DFT results

When Na on Ca's site in CaF2 [Fm-3m] (in its lowest form at each charge) is calculated with HSE (remark: not checked against measurements), the formation energy change ΔE_form at the VBM for defect charge -1 and a -1.5% hydrostatic change in cell volume is 34 meV, the formation energy change ΔE_form at the VBM for defect charge -1 and a +1.5% hydrostatic change in cell volume is -37 meV, the strain-induced change in formation energy of the defect in charge state -1 with the Fermi level at the valence band maximum, most favourable orientation, (001) biaxial strain of -2% is -7 meV, the strain-induced change in formation energy of the defect in charge state -1 with the Fermi level at the valence band maximum, most favourable orientation, (001) biaxial strain of +2% is -197 meV, the change in defect formation energy at -1% strain under uniaxial stress along [110] for charge state -1, most favorable orientation, Fermi level at the VBM is 1 meV and the change in defect formation energy at +1% strain under uniaxial stress along [110] for charge state -1, most favorable orientation, Fermi level at the VBM is -24 meV. When H2 adsorbed on θ-TaN(0001), with a full layer of NH in the places of the next N (0.89 nm² cell) is calculated with transition-state theory on optB88-vdW//r2SCAN+rVV10 (remark: not checked against measurements; its electronic state is in doubt), the log10 of the rate coefficient for molecular desorption in s⁻¹ at 250 °C is 12.9, the log10 of the rate coefficient for molecular desorption in s⁻¹ at 350 °C is 12.9 and the log10 of the rate coefficient for molecular desorption in s⁻¹ at 450 °C is 12.8. When the cyclo[CCH(O)CH2CH2CCHCH2CH] surface species on ruthenium (0001) is calculated with rev-vdW-DF2, the shortest O–Ru bond length between adsorbate and surface is 1.96 angstrom, the shortest C–Ru bond length between adsorbate and surface is 2.09 angstrom, the O-C bond length of the adsorbed species is 1.42 angstrom and the d_max(C-C) within the adsorbate is 1.54 angstrom. We ran r2SCAN-D4//ωB97X-D3(BJ) on the electron-attachment-induced cleavage of vapor-phase NbCl5(PH3) into neutral NbCl4(PH3) and the atomic chlorine anion (remark: not checked against measurements) and found that its 0 K thermochemical limit for the reaction is -0.45 eV.